First-principles data

scandium aluminate (space group R3c), (11-20)-oriented surface, 7.6 Å thick by PBEsol → mean distance to the closest neighbouring atom 1.896 angstrom, separation of the film's two opposite outermost atomic planes 6.661 angstrom, shortest interatomic contact 1.804 angstrom
In2Cd, thin (001)-oriented layer, approximately 8 Å thick, {111} in cubic notation, with aluminum replacing the outermost indium by PBEsol → mean distance to the closest neighbouring atom 2.980 angstrom, thickness between the outermost atoms 4.569 angstrom, shortest interatomic distance between a substituted site and the remainder of the film 2.980 angstrom
ordered Si0.5Ge0.25Sn0.25 (space group Cm), (0 1 0)-oriented surface, 5.1 Å thick by PBEsol → mean distance to the closest neighbouring atom 2.536 angstrom, separation of the film's two opposite outermost atomic planes 3.387 angstrom, shortest interatomic contact 2.424 angstrom
hexagonal close-packed nickel, (10-10)-oriented surface, 17.2 Å thick by PBE → mean distance to the closest neighbouring atom 2.459 angstrom, separation of the film's two opposite outermost atomic planes 15.55 angstrom, shortest interatomic contact 2.409 angstrom
CoIrSi2 (space group P21), (0 0 1)-oriented surface, 9.3 Å thick by PBE → mean distance to the closest neighbouring atom 2.358 angstrom, separation of the film's two opposite outermost atomic planes 7.560 angstrom, shortest interatomic contact 2.301 angstrom
ordered In0.25Ga0.25Al0.5P (space group P3m1), (11-20)-oriented surface, 3.9 Å thick by PBEsol → mean distance to the closest neighbouring atom 2.321 angstrom, separation of the film's two opposite outermost atomic planes 2.685 angstrom, shortest interatomic contact 2.286 angstrom
MnCoNi2 (space group Pmmm), (110) surface, 4.1 Å film by PBEsol (remark: not the ground state) → mean distance to the closest neighbouring atom 2.375 angstrom, separation of the film's two opposite outermost atomic planes 2.358 angstrom, shortest interatomic contact 2.349 angstrom
NiFeB2 (space group Pmn21), (1 0 0)-oriented surface, 7.7 Å thick by PBE (remark: doubtful) → mean distance to the closest neighbouring atom 1.937 angstrom, separation of the film's two opposite outermost atomic planes 6.181 angstrom, shortest interatomic contact 1.789 angstrom
SnCrO4 (space group Cmmm), (1 0 0)-oriented surface, 6.5 Å thick by PBEsol → mean distance to the closest neighbouring atom 1.877 angstrom, separation of the film's two opposite outermost atomic planes 6.273 angstrom, shortest interatomic contact 1.745 angstrom
ordered Cd0.5Zn0.5Se (space group P3m1), (11-20)-oriented surface, 4.1 Å thick by r²SCAN → mean distance to the closest neighbouring atom 2.430 angstrom, separation of the film's two opposite outermost atomic planes 2.705 angstrom, shortest interatomic contact 2.377 angstrom
BiSrBa (space group Imm2), (1 0 0)-oriented surface, 5.1 Å thick by PBEsol → mean distance to the closest neighbouring atom 3.392 angstrom, separation of the film's two opposite outermost atomic planes 4.163 angstrom, shortest interatomic contact 3.300 angstrom
orthorhombic palladium monogermanide, (0 1 0)-oriented surface, 3.5 Å thick by PBEsol → mean distance to the closest neighbouring atom 2.505 angstrom, separation of the film's two opposite outermost atomic planes 2.669 angstrom, shortest interatomic contact 2.505 angstrom